DFT results

We ran HSE06 on a defect pair of a N-site vacancy and Fe on the Ga site in alpha-GaN (charge 0, spin 2, about Cs symmetry, nucleus: Ga with 3 N at 1.94 to 1.96 Å, 3.05 Å from the atom with the most spin, mean of 2 alike) (remark: the isotropic part lacks core polarization) and found that its principal value of A(⁶⁹Ga) closest to zero is -3.04 MHz, its ⁶⁹Ga principal hyperfine coupling constant (second largest in magnitude) is -3.42 MHz and its largest-magnitude principal value of the ⁶⁹Ga hyperfine tensor is -3.82 MHz.